InGaZnO4 (indium gallium zinc oxide) (P2/m, monoclinic), Ag incorporated on the Ga sublattice, cation-ordered structure, total magnetic moment 1 μB for q = +1 and 0 μB for q = 0 by DD-r2SCAN + one-dimensional multiphonon theory with HSE06 coupling (remark: other routes probably dominate; such values missed their lab check badly, and real capture can be far faster) -> direct multiphonon hole capture cross-section at 300 K, charge state 0 1e-16 cm²
diamond cubic Si (Fd-3m), Se on Si's site next to interstitial O, net spin 0 μB at charge +2 and 1 μB at charge +1 by r2SCAN + one-dimensional multiphonon theory with HSE06 coupling (remark: other routes probably dominate; such values missed their lab check badly, and real capture can be far faster) -> direct multiphonon hole capture cross-section at 300 K, charge state +1 8.5e-20 cm²
baddeleyite-type hafnium(IV) oxide, defect pair of Nb incorporated on the Hf sublattice and an O vacancy defect, 4-fold Hf-coordinated O site, mean distance 2.20 Å, total magnetic moment 1 μB for q = 0 and 2 μB for q = -1 by r2SCAN + one-dimensional multiphonon theory with HSE06 coupling (remark: such values missed their lab check badly, and real capture can be far faster) -> direct multiphonon-emission cross section for conduction-band electron capture at 300 K, q = 0 4.5e-16 cm²
monoclinic gallium sesquioxide, N incorporated on the O sublattice, 4-fold Ga-coordinated O site, mean distance 2.01 Å, total magnetic moment 1 μB for q = 0 and 0 μB for q = -1, metastable configuration for q = 0 by DD-r2SCAN + one-dimensional multiphonon theory with HSE06 coupling (remark: the host also self-traps holes; from an extrapolated curve; near or past the s-wave limit, so it only shows fast capture; such values missed their lab check badly, and real capture can be far faster) -> direct multiphonon hole capture cross-section at 300 K, charge state -1 7e-17 cm²
wurtzite GaN (P63mc), interstitial Pt, net spin 1 μB at charge +1 and 0 μB at charge 0 by DD-r2SCAN + one-dimensional multiphonon theory with HSE06 coupling (remark: from an extrapolated curve; such values missed their lab check badly, and real capture can be far faster) -> direct multiphonon hole capture cross-section at 300 K, charge state 0 3.1e-19 cm²
4H-carborundum, Be incorporated on the C sublattice, quasi-cubic (k) C site, total magnetic moment 0 μB for q = +2 and 1 μB for q = +1, metastable configuration for q = +1 by r2SCAN + one-dimensional multiphonon theory with HSE06 coupling (remark: it has rearranged away from the named sites; one charge is never the lowest (negative U); other routes probably dominate; such values missed their lab check badly, and real capture can be far faster) -> direct multiphonon-emission cross section for conduction-band electron capture at 300 K, q = +2 5.6e-20 cm²
beta-trisilicon tetranitride, defect pair of P incorporated on the Si sublattice and H in an interstitial position, total magnetization (μB): 1 for q = +1, 0 for q = 0 by r2SCAN + one-dimensional multiphonon theory with HSE06 coupling (remark: it has rearranged away from the named sites; one charge is never the lowest (negative U); from an extrapolated curve; such values missed their lab check badly, and real capture can be far faster) -> direct multiphonon hole capture cross-section at 300 K, charge state 0 6.3e-16 cm²
α-quartz SiO2 (P3221), Be on Si's site, net spin 0 μB at charge 0 and 1 μB at charge -1 by HISS + one-dimensional multiphonon theory with HSE06 coupling (remark: the spin is unsure; a lower electronic state was found; one vibration describes it poorly; from an extrapolated curve; such values missed their lab check badly, and real capture can be far faster) -> direct multiphonon-emission cross section for conduction-band electron capture at 300 K, q = 0 4.6e-18 cm²
AlN (aluminium nitride), N vacancy defect, total magnetization (μB): 0 for q = +1, 1 for q = 0 by HSE06 + one-dimensional multiphonon theory (remark: the carrier changes its orbital on the way; from an extrapolated curve; other routes probably dominate; such values missed their lab check badly, and real capture can be far faster) -> direct multiphonon-emission cross section for conduction-band electron capture at 300 K, q = +1 1.5e-15 cm², direct multiphonon-emission cross section for conduction-band electron capture at 150 K, q = +1 2.6e-15 cm², direct multiphonon-emission cross section for conduction-band electron capture at 450 K, q = +1 1.2e-15 cm², C_n (300 K, direct multiphonon capture, defect charge q = +1 before capture) 3.3e-08 cm³/s, activation energy of the electron capture cross-section near 300 K, charge state +1 -0.02 eV
alpha-aluminum(III) oxide, Ir incorporated on the Al sublattice, total magnetization (μB): 0 for q = 0, 1 for q = -1 by r2SCAN + one-dimensional multiphonon theory with HSE06 coupling (remark: the carrier changes its orbital on the way; from an extrapolated curve; such values missed their lab check badly, and real capture can be far faster) -> direct multiphonon-emission cross section for conduction-band electron capture at 300 K, q = 0 5.3e-15 cm²